DFT results

CsCl-type TaRu
functional: PBE
remark: doubtful: the cell is unstable against strain in DFT
C11: 125.3 GPa
C12: 316.8 GPa
C44: 83.18 GPa

Mn4CaO8 [No. 166], under biaxial strain of -0.5% in the (0001) plane
functional: PBEsol
lattice strain Δd/d0 of the (0001) planes: 0.359 %

ordered Si0.5Ge0.25Sn0.25 [No. 25], +3% biaxial strain parallel to (001), zero out-of-plane strain
functional: PBE0
remark: doubtful: the step to a band edge, which was taken from another method's bands, may not hold here
theoretical bandgap energy: 1.22 eV

Sc2AlN3 [I4/mmm]
functional: SevenNet-l3i5 (machine-learned potential)
average volume per atom: 10.7 A^3/atom

Mo2W5N7 [No. 187], uniaxial strain ε = -2% along [0001]
functional: MS2
mean density of states in a window of roughly ±0.4 eV centred on EF: 0.520 states/eV per atom

Zr2TiO6 [P-3m1]
functional: PBE
theoretical bandgap energy: 1.89 eV

HfNI, sheet, -1% biaxial strain in its plane
functional: PBEsol
mean distance to the closest neighbouring atom: 2.436 angstrom
thickness t measured between outermost atomic centres: 6.942 angstrom
minimum first-shell coordination distance d_min of I: 3.034 angstrom
longest I bond length in the first coordination shell: 3.634 angstrom

zinc germanium arsenide [No. 115]
functional: PBEsol
remark: doubtful: it includes the strain energy of another functional's geometry
heat of formation: -0.09 eV/atom
measured: ZnGeAs2 (I-42d): formation enthalpy -73.2 kJ/mol